DFT results

Cs4AuICl2 [I4/mmm, no. 139], recoil-free γ-ray resonance absorption by gold-197; r2SCAN+rVV10; Au quadrupole splitting: 0.02 mm/s; Au-site Vzz: 0.196 ×10²¹ V/m²; η of the EFG at Au: 0.00
CoMnTe2 [P-4m2, no. 115]; r2SCAN + SOC; orbital moment of Co with magnetisation in the [0 1 −0.61] direction: 0.092 μB; orbital moment of Mn with magnetisation in the [0 1 −0.61] direction: 0.051 μB; orbital moment of Te with magnetisation in the [0 1 −0.61] direction: 0.007 μB; orbital magnetic moment of manganese with spins along [032]: 0.043 μB; orbital magnetic moment of tellurium with spins along [032]: 0.015 μB
CrRh5Zn4 [P4/mmm, no. 123]; r2SCAN + SOC; orbital contribution to the Cr magnetic moment with spins oriented along the c axis: 0.009 μB; mL(Cr) with spins along the a direction: 0.004 μB
Ni3Pt2 [P-1, no. 2]; r2SCAN + SOC; MAE/V: 0.74 MJ/m³; magnetic anisotropy energy (MAE): 0.098 meV per magnetic atom; anisotropy field Ba: 3.1 T; hardness parameter κ: 1.63; theoretical limit of the magnetic energy product (BH)_max: 70 kJ/m³
M-type LuTaO4, tungsten on the tantalum site (WTa); r2SCAN with HSE06 band edges; emission FWHM at 300 K for hole capture in charge state 0: 0.68 eV
RbPuIrO6 [C2/m, no. 12]; r2SCAN+U; Ir NQCC (absolute value): 262 MHz; highest Ir NQR frequency: 134 MHz
Ca4NiO6 [R-3c], O vacancy; r2SCAN with HSE06 band edges; number of singly occupied orbitals in the 0 charge state: 2
LiGeNbO5 [Pnma, no. 62]; r2SCAN; m_pol (holes): 10 m_e
MgHfN2 [I41/amd], Nb on Hf's site, in the growth that favours it most; r2SCAN with HSE06 band edges (remark: further charges may be stable); formation energy for EF in the middle of the band gap: -0.33 eV
Nb2Mn3Ge [R-3m, no. 166]; r2SCAN + SOC; MAE/V: 0.35 MJ/m³; magnetic anisotropy energy (MAE): 0.065 meV per magnetic atom
MnIr5Ga4 [P4/mmm, no. 123]; r2SCAN + SOC; orbital contribution to the Mn magnetic moment with spins oriented along the c axis: 0.050 μB; mL(Mn) with spins along the a direction: 0.048 μB
Sr5Au2Bi [I4/mcm, no. 140], recoil-free γ-ray resonance absorption by gold-197; r2SCAN; Au quadrupole splitting: -1.18 mm/s; Au-site Vzz: -11.1 ×10²¹ V/m²; η of the EFG at Au: 0.19
HgRuBr6 [C2/m, no. 12]; r2SCAN+rVV10; Hg-site Vzz: 37.1 ×10²¹ V/m²; η of the EFG at Hg: 0.27; Hg NQCC (absolute value): 347 MHz; highest Hg NQR frequency: 176 MHz
Sr8AuIn2 [C2/m]; r2SCAN; total magnetic moment per atom: 0.0 Bohr magnetons per atom
rhombohedral LaAlO3 [R-3c, no. 167], oxygen vacancy defect (VO); HSE06 (remark: shallow levels aren't counted); max. stable charge state: 2 e; minimum stable charge: 0 e
Hf4AuGaN2 [P-6m2], 197Au Mössbauer spectrum; r2SCAN; Au quadrupole splitting: -5.66 mm/s; Au-site Vzz: -53.4 ×10²¹ V/m²; η of the EFG at Au: 0.00
CaIrAsO6 [P-31c]; r2SCAN shifted to the HSE06 gap; refractive index at 589 nm: 1.31
chalcopyrite MgGeP2(001)/tetragonal AlGaAs2(001) [zincblende (100)] interface; r2SCAN+rVV10; W_sep: 2.41 J m⁻²
C18H15F4IrNO [P-1, no. 2]; r2SCAN+rVV10; Ir NQCC (absolute value): 498 MHz; highest Ir NQR frequency: 259 MHz; η of the EFG at O: 0.24
Bi2MgTe4 [R-3m, no. 166], electrons as charge carriers; r2SCAN + SOC (remark: The undoped crystal's own electrons and holes change the coefficient by 10 μV/K or more up to 10¹⁸ per cm³ at 300 K, up to 10¹⁹ at 600 K and up to 10¹⁹ at 900 K, and the second set's often at heavier doping and lower temperature too. Those values hang on the gap, and on giving electrons and holes the same relaxation time. r2SCAN usually makes a gap too narrow. HSE06 gives these bands a gap of 0.16 eV); maximum PF/τ at 600 K with a Seebeck coefficient of at least 100 μV/K in magnitude: 5.3 ×10¹⁰ W/(m K² s)
Cmcm TaB(010) on Fm-3m RaF2(111); r2SCAN+rVV10 with HSE06 band edges (remark: this method failed a lab check: a barrier's change between two metals on one substrate); barrier height ΦBn: 2.67 eV; barrier height ΦBp: 5.13 eV
τ7-Fe2Al3Si3; r2SCAN; lowest bulk plasmon energy: 19.73 eV; hyperbolic bandwidth: 0.00 eV
Sc3Se [Pnma]; r2SCAN; lowest magnon velocity: 46 km/s
CaSb4Te7 [P-3m1, no. 164], electrons as charge carriers; HSE06 + SOC; maximum PF/τ at 600 K with a Seebeck coefficient of at least 100 μV/K in magnitude: 2.6 ×10¹⁰ W/(m K² s)
columbite-type MgNb2O6, chlorine on the oxygen site (ClO), site 8d at 0.08 0.12 0.59, in the growth that favours it most; r2SCAN with HSE06 band edges (remark: further charges may be stable); defect formation energy of the +1 charge state for EF at the valence band edge: -2.03 eV; defect formation energy of the 0 charge state for EF at the valence band edge: 1.89 eV; defect formation energy of the -1 charge state for EF at the valence band edge: 6.15 eV
LiPb2CeSe4 [P2/m, no. 10]; r2SCAN+rVV10; heat of formation: -1.3 eV atom⁻¹
Zr3Ir2PdIn2Al [Amm2, no. 38], recoil-free γ-ray resonance absorption by iridium-193; r2SCAN; Ir quadrupole splitting: 6.55 mm/s; Ir-site Vzz: 41.7 ×10²¹ V/m²; η of the EFG at Ir: 0.34
FeSi4P4 [P1, no. 1], germanium on the phosphorus site (GeP), site 1a at 0.63 0.4 0.12; r2SCAN with HSE06 band edges; number of singly occupied orbitals in the +1 charge state: 2
Y3IrGa5 [P-62m, no. 189]; r2SCAN; Ir-site Vzz: -4.91 ×10²¹ V/m²; η of the EFG at Ir: 0.00; Ir NQCC (absolute value): 96.9 MHz; highest Ir NQR frequency: 48.5 MHz
AgScSe2 [P-3m1, no. 164], selenium vacancy defect (VSe); HSE06 (remark: further charges may be stable); charge-state transition level (0/2+) referenced to the VBM: 0.57 eV; charge-state transition level (0/2+) under the CBM: 0.95 eV
Mg2Co5GeB2 [P4/mbm, no. 127]; r2SCAN; min E(other magnetic orders) − min E(altermagnetic orders): 0.2 meV per magnetic atom
Sc2AuAl3 [Pmm2, no. 25], recoil-free γ-ray resonance absorption by gold-197; r2SCAN; Au quadrupole splitting: 3.61 mm/s; Au-site Vzz: 33.8 ×10²¹ V/m²; η of the EFG at Au: 0.21